According to hybrid DFT (HSE06), the Hᵢ–Al_Si complex in zirconium(IV) silicate (ZrSiO₄) (I4₁/amd) (charge +1, spin 1/2, about C1 symmetry, nucleus: O with 1 Si at 1.64 Å and 2 Zr at 2.19 to 2.32 Å, 2.79 Å from the atom with the most spin) has a ¹⁷O HFC principal value Aii (lowest in magnitude) of 0.04 MHz, an oxygen-17 hyperfine interaction tensor eigenvalue with the middle absolute value of 0.17 MHz, a ¹⁷O HFC principal value Aii (greatest in magnitude) of -12.5 MHz and a core-polarization contribution to the ¹⁷O isotropic hyperfine coupling constant of 3.25 MHz.